DFT results

Cd2MgTe3 (Cc) by r2SCAN+rVV10 → volume per atom 34.2 Å³/atom
Mn3Co4Ga (Im-3m) by r2SCAN → density 8.53 g/cm3, energy relative to competing phases 52 meV atom⁻¹, energy of cohesion 4.07 eV per atom, electronic DOS g(EF) 0.57 per eV per atom
AlScZn11(010) surface (C2/m), sites: 1 by RPA, on RPBE's structures (remark: relaxed again to a volume 8% larger than its try's) → Cl adsorption energy (RPA) -1.56 eV, OH adsorption energy E_ads calculated within the random-phase approximation (RPA) -0.81 eV, atomic chlorine adsorption energy minus OH adsorption energy within the random-phase approximation (RPA) -0.75 eV
Ag4Al4Sc3(110) surface (Immm) by LDA → work function φ 4.13 eV